Calculated properties

DFT (PBE) gives CaVCo₃B (P6/mmm) a net spin moment of 0.0 Bohr magnetons per atom.

SevenNet-0 (machine-learned potential) predicts that Li₃Co₂AgO₆ (C2/m) has a bulk modulus of 84 GPa.

DFT (PBE) predicts that YAlN₂ (R-3m) (remark: without LO-TO splitting) has a highest-frequency Γ mode without LO–TO splitting of 609 cm^-1.

DFT (PBE) gives InGaNAs (Pmm2) a D_calc of 5.842 g cm⁻³, a mean nearest-neighbor separation of 2.207 angstrom, a cell parameter a of 3.582 angstrom, a b of 3.901 angstrom, a lattice parameter c of 5.562 angstrom and an average N-site bond length (4 nearest neighbors) of 2.160 angstrom.